compound & space group & system & method & remark & result \\
\hline
β-Si3N4 & P63/m & O on N's site next to interstitial O, in its lowest form at each charge & r2SCAN & the supercell may bias an open shell's anisotropy; not checked against measurements & slope of the defect formation energy versus biaxial strain in the (001) plane (tensile positive) for charge state 0 -145 meV/%; strain derivative of the defect formation energy for uniaxial stress along [100] (tensile strain positive), charge state 0, minimum over defect orientations -58 meV/%; highest slope of formation energy vs. tensile strain among defect orientations, uniaxial stress along [100], charge 0 -33 meV/% \\
gas-phase reaction Ir(CH2CHCH2)(CO)3 → Ir(CH2CHCH2)(CO)2 + CO & - & - & a collision-limit estimate on ωB97M-V//PBE0-D3(BJ) with Lindemann falloff & not checked against measurements & common logarithm of an upper bound to k in s⁻¹ at 300 °C, N$_{2}$ bath gas at 100 Pa 6.6 \\
Ti substituting for Si at the coincidence interface of Si-terminated CoSi2(111) with Ta-terminated WC-type TaN(0001) & - & one solute atom per 0.86 nm², matched at 7:12 surface cells, rotated by 10.9°, TaN strained by -2.2% and -2.2% & RPBE & the same calculation in r2SCAN missed its lab check; an idealized interface, with no sites tried inside the TaN; the conductor would break within itself first & ΔW$_{sep}$ per solute atom (Rice-Wang), solute on the CoSi$_{2}$ fracture surface, negative for embrittlement 0.33 eV \\
tetragonal ZrO$_{2}$:Ti (P42/nmc, Ti at 6.25% of cations) & - & coherent with the (111) plane of the polar phase at +1% biaxial strain, in its own most stable orientation, one SQS supercell (Zr$_{30}$Ti$_{2}$O$_{64}$) & HSE06 on r2SCAN+rVV10 geometries & not checked against measurements & highest occupied state relative to that of the polar Pca2_1 film (anion alignment) -0.15 eV; ΔE$_{C}$ relative to the polar Pca21 film (aligned at the anions) 0.26 eV \\
rutile cell of 8 TiO$_{2}$ formula units with 2 Ti replaced with Al and 1 O atom removed & - & lowest-energy ordering found, stress-free Cm structure, ideal rutile setting with a ≤ b, clamped single-domain response at 0 K & r2SCAN+rVV10 with PBEsol's Born charges and ε∞ & this method missed its lab check; a lower form of the rutile cell exists; undoped rutile TiO2 comes out much too soft & c-axis relative permittivity between −1 and +1 MV/cm 66.1; induced dipole moment per unit volume at 1 MV/cm along +c or −c, whichever is dielectrically stiffer 5.53 μC/cm2; W$_{st}$ at 1 MV/cm (along c, stiffer sense) 2.67 J/cm³; field-induced polarization at 1 MV/cm along c (softer field polarity) 6.01 μC/cm2; capacitive energy density at a c-axis field of 1 MV/cm (dielectrically softer polarity) 2.99 J/cm³ \\
gaseous InCl3(NMe3) & - & name: trichloro(trimethylamine)indium & PBE0-D3(BJ)//ωB97X-D3(BJ) & not checked against measurements & vertical ionization energy 10.32 eV; adiabatic ionisation potential (AIP) for forming the cation as weakly bound fragments 8.72 eV; adiabatic EA 1.36 eV; vertical detachment energy (VDE) of the anion 2.49 eV \\
the aqueous half-reaction [Ce(C2H4O2)(OH)(H2O)7]³⁺ + e⁻ ⇌ [Ce(C2H3O2)(H2O)7]²⁺ + H2O & - & ligand, in any protonation state: acetate & PBE0-D3(BJ)/SMD//B3LYP-D4 with 12 explicit outer waters & the method's mean absolute error on like measurements is 0.19 V & E⁰ vs. standard hydrogen electrode 2.02 V \\
amorphous InGaZnO4 & - & O atom (bonded to 2 In, 1 Ga and 1 Zn; 2.96 Å from the defect) at interstitial H (charge -1; as a hydroxyl; nearest metals Ga at 2.4 Å, Ga at 2.5 Å, Zn at 2.8 Å, Ga at 2.9 Å and Ga at 3.1 Å) & LAK on r2SCAN geometries & such values missed their lab check; a learned potential made the glass; metals trap two of the electrons, and in HSE06 such forms are almost never as stable as charge +1 & C_Q(¹⁷O) -3.16 MHz \\
amorphous phase of In-Ga-Zn-O with 2:1:3 cation stoichiometry & - & O atom (bonded to 1 In and 3 Zn; 3.55 Å from the defect) at interstitial H (charge +1; as a hydroxyl; nearest metals Zn at 2.3 Å, Zn at 2.4 Å, Ga at 2.5 Å, In at 2.9 Å and In at 2.9 Å) & HSE06 on r2SCAN geometries & such values missed their lab check; a learned potential made the glass & C_Q(¹⁷O) 1.57 MHz \\
the (-201) surface of θ (C2/m) Al2O3 & - & with water at a chemical potential of -1.0 eV from a free molecule's energy at 0 K, lowest termination found & r2SCAN+rVV10 & not checked against measurements & surface energy 1.63 J/m²; water coverage 0 H2O per nm² \\
Nb5Si3B & P63/mcm & r2SCAN structure & PBEsol + Boltzmann transport with a constant mean free path & not checked against measurements & relative resistivity change in a transverse magnetic field (orbital effect, averaged over three axes, B times mean free path of 100 T nm) 4.7 %; relative resistivity change in a transverse magnetic field (orbital effect, averaged over three axes, B times mean free path of 1000 T nm) 88 %; orbital Δρ$_{∥}$/ρ$_{0}$ averaged over three axes at Bℓ = 100 T·nm 2.3 %; orbital Δρ$_{∥}$/ρ$_{0}$ averaged over three axes at Bℓ = 1000 T·nm 30 % \\
the reaction HBr* → Br* + H* on N/Ti-terminated TiN(100) & - & - & optB88-vdW//rev-vdW-DF2 & the same calculation in rev-vdW-DF2 missed its lab check; no saddle was found on the path; a reactant or product has no intact minimum & E$_{max}$(proposed path) − E(gas-phase reactant) -0.35 eV \\